[HSE06+D3] C7H8N4S (space group P21): minimum distance from H to its nearest neighbors = 1.024 Å, longest H–neighbour distance in the first coordination sphere = 1.092 Å
[r2SCAN+D3(BJ)] C10H6B2F4N4 (space group C2/m): minimum distance from H to its nearest neighbors = 1.063 Å, longest H–neighbour distance in the first coordination sphere = 1.077 Å
[HSE06+D3] H3PO4 (space group Cm): minimum distance from H to its nearest neighbors = 0.972 Å, longest H–neighbour distance in the first coordination sphere = 0.988 Å